Crystal & Case & Theory & Remark & Isotropic hyperfine coupling to arsenic-75 [MHz] & Axial hyperfine interaction parameter b for ⁷⁵As (where A∥ = a + 2b) [MHz] \\
\hline
ZB GaAs & substitutional platinum on the gallium site, charge -2, spin 1/2, about Cs symmetry, nucleus: As with 3 Ga at 2.40 to 2.43 Å and 1 Pt at 2.41 Å, 2.41 Å from the atom with the most spin, mean of 2 alike & PBEsol on HSE06 geometries & the isotropic part lacks core polarization; in a test radical the isotropic part was over 25% off the all-electron value & 34.9 & 13.3 \\